Computed values

formula & symmetry & theory & remark & E_f [eV/atom] \\
\hline
ordered Hg₀.₂₅Zn₀.₇₅S₀.₂₅Te₀.₇₅ & #38 & r2SCAN+rVV10 & - & -0.49 \\
In₃La₄ & #148 & HSE06 & doubtful: it includes the strain energy of another functional's geometry & -0.54 \\
In6TeSeF14 & Cm & LDA & doubtful: it includes the strain energy of another functional's geometry & -2.25 \\
Sn₄ZnCo₂ & #166 & BLYP & doubtful: it includes the strain energy of another functional's geometry & 0.22 \\
CuPtW & #129 & HSE06 & doubtful: it includes the strain energy of another functional's geometry & -0.18 \\
ZnAgYLa & #216 & OFR2 & doubtful: it includes the strain energy of another functional's geometry & -0.28 \\
TiNiP & Pnma & SevenNet-l3i5 (machine-learned potential) & - & -1.12 \\
VTiN & #156 & optB88-vdW & doubtful: it includes the strain energy of another functional's geometry & -1.37 \\
Sr6TiO8 & Fm-3m & WC & doubtful: it includes the strain energy of another functional's geometry & -3.15 \\
Co₂FeB & #33 & r²SCAN & - & -0.14 \\
IrRu₃ & #59 & MS-B86bl & - & -0.06 \\
Sb3Se4 & R-3m & HSE06+D3(BJ) & doubtful: it includes the strain energy of another functional's geometry & -0.15 \\
Sn₂Zn₄Sc₃ & #189 & MACE-MPA-0 (machine-learned potential) & - & -0.43 \\
In₄Fe₃ & #12 & HSE06 & doubtful: it includes the strain energy of another functional's geometry & 0.13 \\
Zn₂AuMg & #119 & rev-vdW-DF2 & doubtful: it includes the strain energy of another functional's geometry & -0.26 \\
Ti2TaNbN4 & I4/mmm & r2SCAN+SOC & - & -1.51 \\